Q: What does HSE06+D3 give for Cs7AsS2 [Immm]?
A: The V/N is 41.4 A^3/atom.

Task: estimate the LDA result for Yb2Pd6Si [R-3m].
Answer: V/N 16.4 A^3/atom

Q: What does r2SCAN+rVV10 give for Cs2Ba (10-11) [P63/mmc]?
A: The WF is 2.13 eV.

Task: estimate the r2SCAN result for Zn3AlAsSe3 [C2221].
Answer: V/N 23.1 A^3/atom

Q: What does r2SCAN give for RuSi2 [Cmce]?
A: The E_f is -0.56 eV per atom.
Measurements on RuSi2 (phase not stated) find a formation enthalpy of -16 kcal/mol (298 K).

Q: What does PBEsol give for TcGaGe [Cmcm]?
A: The V/N is 14.2 A^3/atom.

Task: estimate the r2SCAN+rVV10 result for PbCdI4 [P21/c].
Answer: density 5.48 g/cc, E_compound − E_competing phases 36 meV/atom and cohesive energy per atom 2.39 eV per atom

Q: What does r2SCAN give for LiMgCuAl (114) [I-4m2]?
A: The specific surface energy is 1.07 J m⁻².

Q: What does r2SCAN+rVV10 give for InGaSbAs [P3m1]?
A: The modulus of elasticity in shear is 31 GPa and the elastic modulus (E) is 79 GPa.

Task: estimate the r2SCAN result for MgWN2 [P-6m2].
Answer: V/N 9.8 A^3/atom

Q: What does r2SCAN give for La3Bi2Ga3O12 [P1]?
A: The E_f is -2.44 eV per atom.

Q: What does r2SCAN give for Pb5Tc2O12 [C2/c]?
A: The K0 is 10 GPa.

Task: estimate the r2SCAN+U result for MnSiAs2O6 [P-1].
Answer: V/N 15.4 A^3/atom

Task: estimate the r2SCAN result for the (11-1) surface of ZrIr [P21/m].
Answer: WF 4.14 eV

Q: What does r2SCAN give for the (100) surface of NbCu3Po4 [P-43m]?
A: The specific surface energy is 0.37 J m⁻².

Q: What does r2SCAN give for BiAs3O9 [Cc]?
A: The V/N is 16.4 A^3/atom.

Q: What does r2SCAN+rVV10 give for TlInCl2 [P4mm]?
A: The net magnetic moment μ is 0.00 Bohr magnetons per atom.

Q: What does BEEF-vdW, on RPBE's structures give for the (111) surface of LiPt4Sn7 [P-43m] (slab: large)?
A: The O adsorption energy (BEEF-vdW) is 0.57 eV, the E_ads of CO (BEEF-vdW) is -0.77 eV and the BEEF-vdW adsorption energy of O relative to that of CO is 1.34 eV.

Task: estimate the r2SCAN result for AlSiCN [Pmn21].
Answer: density 3.24 g/cc, E_compound − E_competing phases 26 meV/atom and cohesive energy per atom 6.10 eV per atom

Task: estimate the r2SCAN result for CsBiO2 [Pbcm].
Answer: net magnetic moment μ 0.00 Bohr magnetons per atom

Q: What does r2SCAN give for Y3Ni2ZnN [Fd-3m]?
A: The net magnetic moment μ is 0.00 Bohr magnetons per atom.

Task: estimate the r2SCAN result for Ca3Sc8ThO16 [P21].
Answer: E_f -3.63 eV per atom

Task: estimate the r2SCAN+rVV10 result for LiCa2IBr2ClF (100) [P21/m].
Answer: specific surface energy 0.18 J m⁻²

Task: estimate the r2SCAN+U result for Bi2Mg8O11 [P2].
Answer: E_f -2.61 eV per atom